First-principles data

| compound | case | theory | remark | Ga 1s binding energy shift in the initial-state approximation, relative to the Ga mean in the pristine film [eV] | initial-state gallium 1s core-electron binding energy minus that of the same atom without the defect [eV] |
|---|---|---|---|---|---|
| low-density a-InGaZnO₄ model with ρ = 4.75 g·cm⁻³ | Ga atom (bonded to 4 O; 3.30 Å from the defect) at an O vacancy holding one H (charge +1; as H on metal; the missing O was bonded to 2 Ga and 1 Zn; nearest metals Zn at 2.0 Å, Ga at 2.5 Å, Ga at 3.3 Å, In at 3.6 Å and In at 3.7 Å) | r2SCAN | not checked against measurements; a learned potential made the glass; includes a lasting rearrangement of the glass; without the cell's charged background, about 0.2 eV higher per unit of positive charge; with the core hole its sign may differ | 0.41 | -0.05 |
| glassy Ga₂O₃ | Ga atom (neighbours O at 1.90, 1.92, 1.95 and 1.98 Å; H at 1.57 Å; nearest metal Ga at 2.83 Å; 1.57 Å from the defect) at interstitial H (charge -1; as H on metal; nearest metals Ga at 1.6 Å, Ga at 2.3 Å, Ga at 2.6 Å, Ga at 2.7 Å and Ga at 3.1 Å) | r2SCAN | not checked against measurements; a learned potential made the glass; usually not the lowest form at this charge; includes a lasting rearrangement of the glass; without the cell's charged background, about 0.2 eV higher per unit of positive charge; with the core hole its sign may differ | -0.28 | -0.22 |
| amorphous In-Ga-Zn-O (In:Ga:Zn = 1:3:2) | Ga atom (bonded to 4 O; 2.39 Å from the defect) at an O vacancy holding two H (charge +2; as one H on metal and a hydroxyl; the missing O was bonded to 2 Ga and 1 Zn; nearest metals Ga at 1.9 Å, Ga at 2.0 Å, Zn at 2.9 Å, Ga at 3.3 Å and Ga at 3.3 Å) | r2SCAN | not checked against measurements; a learned potential made the glass; without the cell's charged background, about 0.2 eV higher per unit of positive charge; with the core hole its sign may differ | 0.49 | 0.75 |
| amorphous In-Ga-Zn oxide (In:Ga:Zn = 2:1:1) | Ga atom (bonded to 5 O; 3.81 Å from the defect) at an O vacancy holding one H (charge -1; as H on metal; the missing O was bonded to 1 In, 1 Ga and 1 Zn; nearest metals In at 2.2 Å, In at 2.6 Å, Ga at 3.3 Å, Zn at 3.6 Å and Ga at 3.8 Å) | r2SCAN | not checked against measurements; a learned potential made the glass; it may ionize in a larger cell; metals trap two of the electrons, and in HSE06 such forms are almost never as stable as charge +1; includes a lasting rearrangement of the glass; without the cell's charged background, about 0.2 eV higher per unit of positive charge; with the core hole its sign may differ | -0.18 | -0.01 |
| non-crystalline In-Ga oxide of metal composition In:Ga = 1:1 | Ga atom (bonded to 4 O; 2.72 Å from the defect) at an O vacancy holding one H (charge +1; as H on metal; the missing O was bonded to 1 In and 2 Ga; nearest metals Ga at 1.8 Å, In at 2.0 Å, Ga at 2.7 Å, Ga at 3.0 Å and In at 3.2 Å) | r2SCAN | not checked against measurements; a learned potential made the glass; without the cell's charged background, about 0.2 eV higher per unit of positive charge; with the core hole its sign may differ | 0.16 | 0.34 |
| amorphous In-Ga-Zn-O (In:Ga:Zn = 1:2:1) | Ga atom (bonded to 4 O; 3.18 Å from the defect) at an O vacancy holding two H (charge +2; as one H on metal and a hydroxyl; the missing O was bonded to 2 In, 1 Ga and 1 Zn; nearest metals Zn at 2.0 Å, Ga at 2.1 Å, In at 2.5 Å, In at 2.9 Å and Ga at 3.2 Å) | r2SCAN | not checked against measurements; a learned potential made the glass; without the cell's charged background, about 0.2 eV higher per unit of positive charge; with the core hole its sign may differ | 0.31 | 0.06 |
| non-crystalline Ga-Zn oxide of metal composition Ga:Zn = 1:5 | Ga atom (bonded to 4 O; 3.81 Å from the defect) at interstitial H (charge -1; as a hydroxyl; nearest metals Zn at 2.5 Å, Zn at 2.5 Å, Zn at 2.6 Å, Zn at 2.6 Å and Zn at 3.1 Å) | r2SCAN | not checked against measurements; a learned potential made the glass; metals trap two of the electrons, and in HSE06 such forms are almost never as stable as charge +1; includes a lasting rearrangement of the glass; without the cell's charged background, about 0.2 eV higher per unit of positive charge; with the core hole its sign may differ | 0.21 | 0.22 |
| non-crystalline Ga-Zn oxide of metal composition Ga:Zn = 5:1 | Ga atom (neighbours O at 1.84, 1.93, 2.10, 2.15 and 2.26 Å; H at 1.68 Å; nearest metal Ga at 2.93 Å; 1.68 Å from the defect) at interstitial H (charge -1; as H on metal; nearest metals Ga at 1.7 Å, Ga at 2.0 Å, Ga at 2.2 Å, Ga at 2.7 Å and Ga at 2.9 Å) | r2SCAN | not checked against measurements; a learned potential made the glass; usually not the lowest form at this charge; without the cell's charged background, about 0.2 eV higher per unit of positive charge; with the core hole its sign may differ | -0.15 | -0.13 |